Q: What does r2SCAN meta-GGA give for an In atom (bonded to 6 O; 2.79 Å from the defect) at interstitial H (charge +1; as a hydroxyl; nearest metals Ga at 2.5 Å, Ga at 2.6 Å, Ga at 2.7 Å, In at 2.8 Å and Zn at 2.8 Å) in a-InGaZnO<sub>4</sub> (cooling rate 270 K/ps) (remark: not checked against measurements; a learned potential made the glass; without the cell's charged background, about 0.2 eV higher per unit of positive charge; with the core hole its sign may differ)?
A: The initial-state In 1s core-level binding energy shift relative to the In average in the defect-free film is -0.06 eV and the initial-state In 1s core-level binding energy shift relative to the same atom in the defect-free structure is 0.18 eV.

Task: estimate the r2SCAN meta-GGA result for an In atom (neighbours O at 2.09, 2.09, 2.12, 2.17 and 2.20 Å; nearest metal In at 3.05 Å; 2.41 Å from the defect) at interstitial H (charge +1; as a hydroxyl; nearest metals Zn at 2.4 Å, In at 2.4 Å, In at 2.7 Å, In at 2.8 Å and In at 3.0 Å) in amorphous multicomponent oxide with In, Ga and Zn cations in a mole ratio of 4:2:3 (remark: not checked against measurements; a learned potential made the glass; without the cell's charged background, about 0.2 eV higher per unit of positive charge; with the core hole its sign may differ).
Answer: initial-state In 1s core-level binding energy shift relative to the In average in the defect-free film -0.20 eV and initial-state In 1s core-level binding energy shift relative to the same atom in the defect-free structure 0.44 eV

Task: estimate the r2SCAN meta-GGA result for an In atom (bonded to 5 O; 3.40 Å from the defect) at an O vacancy holding two H (charge +2; as one H on metal and a hydroxyl; the missing O was bonded to 1 In and 3 Zn; nearest metals Zn at 1.9 Å, Zn at 2.0 Å, Zn at 2.4 Å, In at 2.6 Å and Ga at 3.1 Å) in amorphous multicomponent oxide with In, Ga and Zn cations in a mole ratio of 1:1:4 (remark: not checked against measurements; a learned potential made the glass; without the cell's charged background, about 0.2 eV higher per unit of positive charge; with the core hole its sign may differ).
Answer: initial-state In 1s core-level binding energy shift relative to the In average in the defect-free film 0.66 eV and initial-state In 1s core-level binding energy shift relative to the same atom in the defect-free structure 0.01 eV

Task: estimate the r2SCAN meta-GGA result for an In atom (bonded to 6 O; 3.65 Å from the defect) at interstitial H (charge -1; as H on metal; nearest metals In at 1.8 Å, In at 2.1 Å, Ga at 2.9 Å, In at 3.6 Å and In at 3.7 Å) in amorphous multicomponent oxide with In, Ga and Zn cations in a mole ratio of 10:1:1 (remark: not checked against measurements; a learned potential made the glass; usually not the lowest form at this charge; without the cell's charged background, about 0.2 eV higher per unit of positive charge; with the core hole its sign may differ).
Answer: initial-state In 1s core-level binding energy shift relative to the In average in the defect-free film -0.06 eV and initial-state In 1s core-level binding energy shift relative to the same atom in the defect-free structure 0.08 eV